With r²SCAN, we obtain for Zn2InSbO6 [R3, no. 146] a theoretical band gap of 1.9 eV.

With r2SCAN+rVV10, we obtain for petedunnite (CaZnSi2O6) [C2/c, no. 15] a theoretical band gap of 5.0 eV.

Calculations on Ca2Al7Si [P4mm, no. 99] with r²SCAN yield a theoretical band gap of 0.0 eV.

Calculations on Li3Ge [R-3m, no. 166] with r²SCAN yield an atomic volume of 15 Å³/atom.